Simulation summary

| Compound | System | Functional | Remark | Result |
|---|---|---|---|---|
| TMS-functionalized SiO₂(101) (α-cristobalite, 2.4 OTMS and 2.4 OH per nm²) | band of the O-H stretch of weakly hydrogen-bonded OH bonded to Si (one mode per cell), computational cell 1.6 nm² in area | rev-vdW-DF2 | such values missed their lab check in r2SCAN+rVV10; one of several forms of this termination | wave number (harmonic) 3665 cm-1 |
| elemental silicon-I | N_Si–Oᵢ, charge +1, Cs symmetry, local vibrational mode: the 2nd highest of 3 | RPBE at r2SCAN's lattice | - | harmonic vibrational frequency (64-site supercell, single k-point) 619 cm-1 |